Simulation summary

crystal & system & method & remark & result \\
\hline
noncentrosymmetric orthorhombic Pca2₁ polymorph of HfO$_2$ & +3% biaxial strain relative to the polar phase's (111) plane, lowest-energy orientation for this phase & HSE06 on r2SCAN+rVV10 geometries & not checked against measurements & energy above the polar Pca2_1 film 0.0 meV per formula unit \\
gas-phase dissociative electron attachment e⁻ + AsMe → As⁻ + CH3 & - & r2SCAN-D4//ωB97X-D3(BJ) & not checked against measurements & minimum energy thermochemically required for the reaction at 0 K 1.47 eV \\
bixbyite In$_2$O$_3$ & point defect Fe$_{In}$, In site with 6 O ligands, mean bond length 2.18 Å, net spin moment 3 μB when the charge is +2 and 4 μB when it is +1, metastable geometry at charge +1 & HSE06 hybrid DFT & a lower electronic state was found; the host also self-traps holes; such energies were too low in their lab check & vertical photoionization energy for hole emission from charge state +2 1.48 eV \\
Si(100)-(2×1), with one H on each dimer atom & etch step (*Si)2(*SiH)SnF + HF(g) + H2O(g) → (*Si)2SnF2 + *SiH2 + H2O(g) (HF breaking the Sn-Si dimer bond, with H2O as the proton's relay; Sn in place of the reacting Si atom), 1.18 nm² cell & r2SCAN+rVV10 & - & Sn-F distance at the transition state (a bond that the reaction forms) 2.05 Å; O-H distance at the transition state (a bond that the reaction forms) 1.05 Å; Si-H distance at the transition state (a bond that the reaction forms) 1.95 Å; fluorine–hydrogen separation in the transition state for the bond that breaks 1.36 Å; oxygen–hydrogen separation in the transition state for the bond that breaks 1.13 Å; tin–silicon separation in the transition state for the bond that breaks 3.43 Å \\
amorphous InGaZnO$_4$ generated with a cooling rate of 270 K/ps & Ga atom (bonded to 4 O; 3.55 Å from the defect) at an O vacancy (charge 0; the missing O was bonded to 2 In, 1 Ga and 1 Zn; nearest metals Zn at 1.8 Å, In at 1.9 Å, In at 2.7 Å, Ga at 3.3 Å and Ga at 3.5 Å) & r2SCAN meta-GGA & not checked against measurements; a learned potential made the glass; includes a lasting rearrangement of the glass; with the core hole its sign may differ & initial-state ΔBE(Ga 1s) vs. the Ga mean in the defect-free film -0.08 eV; Ga 1s BE shift (initial state only, same atom, defective minus pristine) -0.17 eV \\
amorphous In-Ga-Zn oxide (In:Ga:Zn = 5:1:6) & O atom (bonded to 1 In, 1 Ga and 2 Zn; 3.92 Å from the defect) at an O vacancy (charge +2; the missing O was bonded to 2 In and 1 Zn; nearest metals Zn at 2.1 Å, In at 2.4 Å, In at 2.4 Å, Zn at 3.0 Å and In at 3.3 Å) & r2SCAN meta-GGA & not checked against measurements; a learned potential made the glass; includes a lasting rearrangement of the glass; without the cell's charged background, about 0.2 eV higher per unit of positive charge; with the core hole its sign may differ & initial-state ΔBE(O 1s) vs. the O mean in the defect-free film 0.33 eV; O 1s BE shift (initial state only, same atom, defective minus pristine) -0.03 eV \\
Al at the symmetric Σ9 (114)[1$\bar{1}$0] tilt GB in Cu (fcc) & on Cu sites, solute coverage 0.92 atoms/nm² & PBEsol + Landauer transport & the same calculation in r2SCAN missed its lab check on pure metals' clean boundaries; a lower structure may exist; may not be converged & Δγ$_{GB}$ (specific resistance change from the clean GB) 0.011 fΩ m²; specific resistance 0.128 fΩ m²; mean probability of electron backscattering at the interface 12.7 %; Landauer–Büttiker conductance per unit area 0.9910 ×10¹⁵ S/m² \\
RuSi(110)/TiN(111)/RuSi(110) sandwich with CsCl-type RuSi and 7 atomic planes of N-terminated rock-salt TiN & bottom-up layer order, 7:11:7 surface meshes in the common cell, largest strain 2.6%, in-plane misorientation of close-packed rows 17° between layers 1 and 2 and 17° between layers 2 and 3 & r2SCAN meta-GGA & this method missed its lab check; an idealized interface & work of adhesion (between the lower RuSi and the TiN) 1.54 J/m²; interfacial work of adhesion, TiN to upper RuSi 1.56 J/m2 \\